Computed values

compound, space group, system, functional, surface energy γ [J/m^2]
Mg2AsN3, Cmc21, (010) surface, r2SCAN+rVV10, 1.68